DFT results

C1 N5 O2 Rb1 [Cc, monoclinic] by DD-r2SCANH with spin-orbit coupling → calculated band-gap energy 6.2 eV